Compound, Case, Theory, Remark, Result
"H-transfer step from adsorbed BH2OH to the Mo(321) surface, BH2OH* → BHOH* + H*", -, optB88-vdW//rev-vdW-DF2, not checked against measurements, reaction energy (each species adsorbed separately) -0.49 eV
gaseous ScHCl2, name: dichlorohydridoscandium, binary-encounter-Bethe (BEB) theory on Hartree-Fock orbitals with an ωB97M-V threshold, not checked against measurements; Hartree-Fock's electronic state may differ from DFT's, "electron-impact ionization rate coefficient (Maxwellian electrons, kT = 2 eV) 1.9e-16 m³/s; electron-impact ionization rate coefficient (Maxwellian electrons, kT = 3 eV) 1.9e-15 m³/s; electron-impact ionization rate coefficient (Maxwellian electrons, kT = 5 eV) 1.4e-14 m³/s; electron-impact ionization rate coefficient (Maxwellian electrons, kT = 10 eV) 7.3e-14 m³/s"